1. trigonal CoTi2WN5 (space group P3m1, no. 156): r2SCAN volume 10 Å³/atom
2. rhombohedral Au3SeF (space group R3m, no. 160): r2SCAN+rVV10 volume 21 Å³/atom
3. Mn2Al5 (space group P4/mbm): r2SCAN volume 15 Å³/atom
4. Ag2GaBO4 (space group P21/c): r2SCAN volume 11 Å³/atom
5. tetragonal Fe2PtH (space group I4mm, no. 107): r2SCAN volume 10 Å³/atom
6. Sr5CoP4 (space group Pnma): r2SCAN volume 27 Å³/atom
7. tetragonal HfMo2O6 (space group P42/mnm, no. 136): r2SCAN volume 12 Å³/atom
8. orthorhombic LaYMgO4 (space group Pnma, no. 62): r2SCAN volume 13 Å³/atom